Computed values

With harmonic transition-state theory on optB88-vdW//rev-vdW-DF2, we obtain for CHCH(C)O* dissociation into CHCHO* and C* on Mo(111) (remark: the same calculation in rev-vdW-DF2 missed its lab check on barriers) a log10 of the forward rate constant in s⁻¹ at 200 °C of 3.7, a log10 of the forward rate constant in s⁻¹ at 300 °C of 5.4, a log10 of the forward rate constant in s⁻¹ at 400 °C of 6.6 and a log10 k_b (s⁻¹ per site, unit coverages) at 300 °C of 5.1. With harmonic transition-state theory on rev-vdW-DF2, we obtain for the reaction Ru(C2H4)Cp(CO)2* → RuCp(CO)2* + C2H4* on Ru(0001) (remark: this method missed its lab check on barriers; the barrier may be far too high, as the path may not begin at the reactant's lowest pose) a log10 of the forward rate constant in s⁻¹ at 200 °C of -0.1, a log10 of the forward rate constant in s⁻¹ at 300 °C of 2.1, a log10 of the forward rate constant in s⁻¹ at 400 °C of 3.6 and a log10 k_b (s⁻¹ per site, unit coverages) at 300 °C of 1.1. With harmonic transition-state theory on optB88-vdW//rev-vdW-DF2, we obtain for the surface reaction HCO_ads → CH_ads + O_ads on Rh(111) with 4.0 × 10¹⁴ cm⁻² of preadsorbed C (1.01 nm² cell) (remark: the same calculation in rev-vdW-DF2 missed its lab check on clean surfaces' barriers; the layer rearranges into a higher form than its reference, and a lower one may exist) a log10 of the forward rate constant in s⁻¹ at 200 °C of -3.5, a log10 of the forward rate constant in s⁻¹ at 300 °C of -0.6, a log10 of the forward rate constant in s⁻¹ at 400 °C of 1.4 and a log10 k_b (s⁻¹ per site, unit coverages) at 300 °C of -0.2. Calculations on the bond scission of adsorbed CH3C(N)NC(CH2)CH2O that gives CH3C(N)NC(CH2)CHO* and H* on copper (111) with harmonic transition-state theory on RPBE//rev-vdW-DF2 yield a log10 of the forward rate constant in s⁻¹ at 200 °C of 5.1, a log10 of the forward rate constant in s⁻¹ at 300 °C of 6.6, a log10 of the forward rate constant in s⁻¹ at 400 °C of 7.6 and a log10 k_b (s⁻¹ per site, unit coverages) at 300 °C of 9.7. With harmonic transition-state theory on r2SCAN+rVV10//rev-vdW-DF2, we obtain for the formation of surface-bound ethylcyclopentadienyl and SiI3 from adsorbed cyclo[C(CH2CH3)(SiI3)CHCHCHCH] on the mixed Ni–Si termination of NiSi(111) (remark: the same calculation in rev-vdW-DF2 missed its lab check on barriers; the saddle is mainly another motion than the bond's breaking; further bonds break past the saddle) a log10 of the forward rate constant in s⁻¹ at 200 °C of 4.0, a log10 of the forward rate constant in s⁻¹ at 300 °C of 5.7, a log10 of the forward rate constant in s⁻¹ at 400 °C of 6.9, a log10 k_b (s⁻¹ per site, unit coverages) at 300 °C of -11.3 and a log10 of the reaction probability per gas-surface collision at 300 °C of 0.0. With harmonic transition-state theory on optB88-vdW//rev-vdW-DF2, we obtain for the reaction Ir(cod)(Cp)* → Ir(cyclo[CCHCHCHCH])(cod)* + H* on Ir(111) (cod: 1,5-cyclooctadiene) (remark: the same calculation in rev-vdW-DF2 missed its lab check on barriers; the barrier may be too low, as DFT didn't follow the whole path) a log10 of the forward rate constant in s⁻¹ at 200 °C of 12.8, a log10 of the forward rate constant in s⁻¹ at 300 °C of 12.8, a log10 of the forward rate constant in s⁻¹ at 400 °C of 12.8, a log10 k_b (s⁻¹ per site, unit coverages) at 300 °C of -10.1 and a log10 of the reaction probability per gas-surface collision at 300 °C of 0.0. With harmonic transition-state theory on r2SCAN+rVV10//rev-vdW-DF2, we obtain for bond cleavage in Mo(NH)F4* yielding MoNF4* and H* on the Mo/N-terminated (001) facet of β-phase Mo2N (remark: the same calculation in rev-vdW-DF2 missed its lab check on barriers) a log10 of the forward rate constant in s⁻¹ at 200 °C of 0.1, a log10 of the forward rate constant in s⁻¹ at 300 °C of 2.5, a log10 of the forward rate constant in s⁻¹ at 400 °C of 4.1 and a log10 k_b (s⁻¹ per site, unit coverages) at 300 °C of 2.4.